According to ωB97X-D3(BJ), the TS for gas-phase activation of HBr by Pt(CH3)2(CO)2 via oxidative addition to form PtH(CH3)2Br(CO)2 (singlet path) has an interatomic distance R(Br-H) of the cleaving bond of 1.73 Å, a Br–H Mayer BO (bond being broken) of 0.51, a Pt···Br separation in the nascent bond of 2.74 Å, a Mayer bond order of the developing platinum–bromine bond of 0.32, a Pt···H separation in the nascent bond of 1.68 Å and a Mayer bond order of the developing platinum–hydrogen bond of 0.42.
At the LAK on r2SCAN geometries level, an O atom (bonded to 3 In and 1 Zn at 1.98 to 2.32 Å) in amorphous In-Zn oxide (In:Zn = 5:1) (defect-free, quenched sample 5) (remark: such values missed their lab check; a learned potential made the glass) shows a NQCC C_Q for ¹⁷O of 1.71 MHz.
At the LAK on r2SCAN geometries level, a Zn atom (bonded to 5 O; to 4 O without the defect; 3.59 Å from the defect) at interstitial H (charge -1; as H on metal; nearest metals Zn at 1.6 Å, Zn at 1.7 Å, Zn at 2.8 Å, Zn at 3.1 Å and Zn at 3.2 Å) in a-In-Zn-O (cation ratio In:Zn = 1:3) (remark: such values missed their lab check; a learned potential made the glass; usually not the lowest form at this charge; includes a lasting rearrangement of the glass) shows a C_Q(⁶⁷Zn) of -25.8 MHz.
At the binary-encounter-Bethe (BEB) theory on G0W0 levels//ωB97X-D3(BJ) level, gaseous GaH(OiPr) (name: hydrido(isopropoxo)gallium) (remark: not checked against measurements) shows a total electron ionization cross section at 8 eV of 0.00680 Å², a total electron ionization cross section at 10 eV of 0.247 Å², a total electron ionization cross section at 12 eV of 0.741 Å², a total electron ionization cross section at 15 eV of 2.11 Å², a total electron ionization cross section at 20 eV of 5.22 Å² and a total electron ionization cross section at 30 eV of 9.63 Å².
At the HSE06 on r2SCAN geometries level, a Ga atom (bonded to 4 O; 2.72 Å from the defect) at interstitial H (charge -1; as a hydroxyl; nearest metals In at 2.6 Å, In at 2.7 Å, Ga at 2.7 Å, In at 2.8 Å and In at 3.0 Å) in amorphous indium gallium zinc oxide with an atomic ratio of In:Ga:Zn = 2:1:2 (remark: such values missed their lab check; a learned potential made the glass; it may ionize in a larger cell; metals trap two of the electrons, and in HSE06 such forms are almost never as stable as charge +1; includes a lasting rearrangement of the glass) shows a ⁷¹Ga quadrupolar coupling constant C_Q of 33.8 MHz.
According to DFT-r2SCAN, a Ga atom (bonded to 4 O; 3.16 Å from the defect) at interstitial H (charge -1; as H on metal; nearest metals Ga at 1.7 Å, Zn at 1.9 Å, Ga at 2.5 Å, Ga at 2.6 Å and Ga at 3.2 Å) in amorphous indium gallium zinc oxide with an atomic ratio of In:Ga:Zn = 1:4:1 (remark: such values missed their lab check; a learned potential made the glass; usually not the lowest form at this charge) has a ⁷¹Ga quadrupolar coupling constant C_Q of -14.7 MHz and a quadrupolar asymmetry parameter ηQ of 0.21.
At the r2SCAN ΔSCF on r2SCAN+rVV10 geometries level, a C atom (bonded to 2 F and C, and to N of the surface) of intact adsorbed hexafluorobutadiene on bare AlN(10-10) (coverage 1.08 per nm²) (remark: not checked against measurements; at best metastable, as a reacted form is lower) shows a C 1s BE shift (reference: C attached to C and 2 F in C4F6 vapor) of -1.21 eV, a C 1s BE shift due to initial-state effects (ref. C bound to 2 F and C in C4F6 vapour) of 0.00 eV and a C 1s final-state shift vs. C with 2 F and one C as nearest neighbors in C4F6 vapor of -1.21 eV.
At the PBE0-D3(BJ)/SMD//B3LYP-D4 level, aqueous-phase rupture of the Si–O linkage by the HF/H3O⁺ pair in gallium silicate modeled as the cluster SiF3-OGa(OH)2(H2O) (3 further explicit waters, etchant at 1 mol/L, its parts already together, associative path) (remark: this method missed its lab check; includes the metal's uptake of water; the metal may hold too few waters; forms with a further bridge, which can be much lower, were left out) shows a Gibbs energy ΔG at 25 °C of the third intermediate (an adduct) referenced to infinitely separated reactants of -47.8 kJ mol⁻¹, a Gibbs free energy change at 25 °C on going from the separated reactants to transition state 4 (breaking of the Si-O bond) of -7.4 kJ mol⁻¹ and a Gibbs free energy change from the separated reactants to the product complex at 25 °C of -29.0 kJ mol⁻¹.